First-principles data

crystal & case & theory & remark & A$_{iso}$(³¹P) [MHz] & anisotropic part of the ³¹P hyperfine tensor, (A∥ − a$_{iso}$)/2 [MHz] \\
\hline
zinc-blende GaP & complex formed by Zn at the Ga position and O at the P position (ZnGa–OP), charge -1, spin 1/2, about Cs symmetry, nucleus: P with 4 Ga at 2.35 to 2.38 Å, 2.38 Å from the atom with the most spin, mean of 2 alike & HSE06 & this charge is never the stable one; the isotropic part lacks core polarization & 114 & 14.4 \\